Calculated properties

Task: estimate the r2SCAN result for Au9Ca2Zn3 [C222].
Answer: magnetic moment per atom 0.0 μ_B/atom

Task: estimate the r2SCAN result for PuIr3B2 [P6/mmm].
Answer: bulk modulus B0 262 GPa

Task: estimate the r2SCANh result for Mg3NiO4 [Pm-3m].
Answer: maximum atomic magnetic moment μ_max 1.64 μB, magnetic polarization J 0.00 T and energy of the lowest non-ferromagnetic order relative to the ferromagnetic state -154 meV per magnetic atom

Q: What does r2SCAN give for Ba4Nb3O10 [I4/mmm]?
A: The bulk modulus B0 is 149 GPa.

Task: estimate the r2SCAN+rVV10 result for CdMgS4Zn2 [I-42m].
Answer: heat of formation -1.1 eV atom⁻¹

Task: estimate the GW (G₀W₀@r2SCAN) result for Ga6O14Sr5 [P2_1/c] (start: r²SCAN).
Answer: computed band gap Eg 5.6 eV

Q: What does r2SCAN give for Cd3Cs2K2O5 [P-1]?
A: The shear elastic modulus is 16 GPa and the Young's modulus of elasticity is 43 GPa.

Q: What does r2SCAN give for a (12-32)-oriented Ba7CaFe4Mn4O24 surface [R3m]?
A: The surface energy per unit area is 0.7 J m⁻².

Experimentally, Co2O4Si (Fd-3m) has a density of 5.173 g/cm³ (γ (spinel), 296 K, X-ray diffraction).
Q: What does r2SCAN give for spinel Co2O4Si?
A: The D_calc is 5.18 g/cm³, the decomposition energy (negative if stable) is 82 meV/atom and the cohesive energy is 5.54 eV atom⁻¹.

Q: What does r2SCAN+rVV10 give for Cd2Ge2SbP3 [C2]?
A: The bulk modulus B0 is 68 GPa.

Task: estimate the r2SCAN result for the (001) surface of NdSbO4 [P21/c].
Answer: surface energy per unit area 1.3 J m⁻²

Q: What does HSE06 give for CdCuGaSe3 [Cm]?
A: The average volume per atom is 24 Å³/atom.